Calculated properties

| Formula | Symmetry | Method | Remark | Result |
|---|---|---|---|---|
| MgBiS2Br | C2/m, monoclinic | HSE06 | - | orientationally averaged effective hole mass (harmonic average) 1.490 m0; VRH shear modulus G 23.69 GPa; Hill-averaged Young's modulus 58.22 GPa; Poisson's ratio (Hill) 0.229; longitudinal sound velocity vl (polycrystalline) 3.598 km/s; polycrystalline transverse sound velocity 2.134 km/s |
| Na2TaNbO6 | Imm2, orthorhombic | r2SCAN | doubtful | orientationally averaged effective hole mass (harmonic average) 1.635 m0 |
| Na4LiI5 | R-3m, rhombohedral | EV93 | - | orientationally averaged effective hole mass (harmonic average) 1.009 m0 |
| SrCd2F6 | P-31m, trigonal | r2SCAN | - | orientationally averaged effective hole mass (harmonic average) 3.676 m0 |
| SnGeSiN4 | Imma, orthorhombic | MS0 | - | orientationally averaged effective hole mass (harmonic average) 0.621 m0 |
| Zn4SSe2Te | Amm2, orthorhombic | LDA | - | orientationally averaged effective hole mass (harmonic average) 0.207 m0; VRH shear modulus G 30.59 GPa; Hill-averaged Young's modulus 79.90 GPa; max. Γ phonon freq. (computed cell) 295.6 cm-1; Poisson's ratio (Hill) 0.306; longitudinal sound velocity vl (polycrystalline) 4.511 km/s |
| Al2TeSSe | Cc | WC | - | orientationally averaged effective hole mass (harmonic average) 0.612 m0 |
| YCuSnS3 | P21/m | mTASK | - | orientationally averaged effective hole mass (harmonic average) 0.673 m0 |